Q: What does r2SCAN meta-GGA give for FePd2Zn (space group P4/mmm)?
A: The plasma frequency is 6.26 eV, the root-mean-square Fermi velocity is 6.80 ×10⁵ m/s, the ρ_0 × λ is 10.4 ×10⁻¹⁶ Ω m², the smallest intraband plasma frequency is 5.84 eV, the maximum plasma frequency is 7.02 eV and the product of bulk resistivity and mean free path (ρ_0λ) along the optimal axis is 9.91 ×10⁻¹⁶ Ω m².